Simulation summary

- lithium peroxide (LiO) (No. 189), Cl on the O site (Cl_{O}) (site 2 of 2), 1 of 18 replaced: PBEsol total magnetization of the cell 1 Bohr magnetons, largest on-site spin moment 0.078 Bohr magnetons
- CoNi2Si6 (Immm), (001) surface, 22.9 Å film: PBE nearest-neighbor distance averaged over all atoms 2.318 Å, slab thickness between the outermost nuclei 21.02 Å, separation of the closest pair of atoms 2.264 Å
- Ga₂SeS (No. 187), Bi on the S site (Bi_{S}), 1 of 8 replaced: r²SCAN+rVV10 (remark: doubtful: two programs disagree under rev-vdW-DF2) c lattice constant 15.97 Å, ΔV_atom/V_atom 3.068 %
- AlGaP₂ (No. 156), (11-20) surface, thickness t = 5.8 Å: revPBE+D3(BJ) E_vac − E_CBM 4.44 eV
- Sb₄SeTe₅ (No. 8), (010) surface, thickness t = 6.3 Å: PBE WF 4.34 eV
- FeMnV₂ (No. 123), (110) surface, thickness t = 8.0 Å: r2SCAN (remark: doubtful) surface energy per unit area 3.98 J/m^2
- Cr2IBr5, sheet: PBEsol (remark: doubtful) E_vac − E_CBM 4.63 eV
- BaAl2Si2 (Pnma): RPBE density of states within about 0.4 eV of the Fermi energy 0.115 states/eV per atom
- Ga₅In₃N₈ (No. 156), Cd on the Ga site (Cd_{Ga}) (site 3 of 5), 1 of 15 replaced: r2SCAN lattice parameter a 3.334 Å, c lattice constant 21.88 Å, average of the 4 shortest interatomic distances from the doping site 2.231 Å, ΔV_atom/V_atom 1.510 %
- SnVNb₂ (No. 40): PBE mean bond length at the Nb site for 14-fold coordination 3.032 Å
- Ti₃ZrN₄ (No. 12): r²SCAN+rVV10 density of states within about 0.4 eV of the Fermi energy 0.388 states/eV per atom
- Be4ReGa (F-43m), neutral C interstitial, 24-atom cell: PBEsol maximum atomic displacement in the host lattice 0.451 Å
- zinc-blende GaP (F-43m), Te substituting for P, 1 in 27: r²SCAN+rVV10 calculated largest spacing between adjacent energy levels near the Fermi level 1.770 eV, calculated E_LUMO − E_HOMO 0.000 eV; vs experiment: GaP (F-43m): band gap 2.25 eV (p-type)
- Ga₄InAs₅ (No. 44), (100) surface, thickness t = 4.1 Å: WC ionisation energy 5.18 eV
- Zn₃SSeTe (No. 8): PET-MAD-S 1.6+D3(BJ) (machine-learned potential) bulk modulus B0 62 GPa
- Mn₂CeGe₂ (No. 139): PBEsol (remark: doubtful) density of states within about 0.2 eV of the Fermi energy 0.977 states/eV per atom, spin polarisation near the Fermi level 3.78 %
- CdZnBr4 (C2/m): PBE+D3(BJ) lattice parameter a 12.69 Å, unit-cell edge length b 3.861 Å, c lattice constant 6.750 Å, ρ 5.080 g cm⁻³, nearest-neighbor distance averaged over all atoms 2.668 Å, lattice parameter β (conventional cell) 100.5 °
- SnGeSeTe (No. 6), neutral Se on the Ge site (Se_{Ge}) (next to 1 Se and 2 Te), supercell of 32 atoms: r²SCAN+rVV10 calculated largest spacing between adjacent energy levels near the Fermi level 0.223 eV, calculated E_LUMO − E_HOMO 0.223 eV
- As₂PN₅ (No. 8), Ge on the As site (Ge_{As}) (4-fold site), 12.5% Ge doping: r2SCAN lattice parameter a 14.26 Å, unit-cell edge length b 2.759 Å, c lattice constant 4.589 Å, average of the 4 shortest interatomic distances from the doping site 1.817 Å, ΔV_atom/V_atom 0.513 %
- TiGePTe₂ (No. 160), 2D sheet, 1L nanosheet: PBE+D3(BJ) formation energy per atom -0.28 eV/atom
- TiSrLiH₆ (No. 216), Ni on the Li site (Ni_{Li}), 1 of 4 replaced: PBE (remark: doubtful: the moment doesn't fit the electron count, so bands are partly filled on this k-mesh) total magnetization of the cell 6.417 Bohr magnetons, largest on-site spin moment 1.011 Bohr magnetons
- FeNiSb (No. 160), Au on the Ni site (Au_{Ni}), 1 of 8 replaced: PET-OMat-S (machine-learned potential) (remark: doubtful) ΔE_sub 1.03 eV
- FeB2 (Pnma): vdW-DF-cx calculated band gap 0.46 eV
- NbSrO₃ (No. 127): LDA lattice parameter a 5.605 Å, c lattice constant 4.011 Å, ρ 6.024 g cm⁻³, nearest-neighbor distance averaged over all atoms 2.128 Å, mean bond length at the Sr site for 12-fold coordination 2.818 Å